| Crystal | Space group | Method | Calculated band gap [eV] |
|---|---|---|---|
| Hf2N4NbV | #8 | PBEsol+SOC | 0.00 |